formula  symmetry  case  functional  remark  result
MgIn2Te2Se2  C2  (10-1) facet  HSE06, as a correction to r2SCAN+rVV10  -  IP (HSE06) 6.39 eV; hybrid-functional (HSE06) electron affinity at the most stable facet 4.45 eV
Cs2Zn3SnP4  Cm  (010) facet  HSE06, as a correction to r2SCAN+rVV10  a learned potential puts a cut that couldn't be used 0.06 J/m² lower  IP (HSE06) 3.42 eV; HSE06 electron affinity 2.60 eV
Pr2PdO4  Cmce  (111) facet  HSE06, as a correction to r2SCAN  about 0.7 eV more on a face of like energy; 4f levels left out  IP (HSE06) 5.41 eV; HSE06 electron affinity 3.97 eV
GdCrO3  Pnma  (121) facet  HSE06, as a correction to r2SCAN+U+rVV10  -  IP (HSE06) 6.59 eV; HSE06 electron affinity 2.18 eV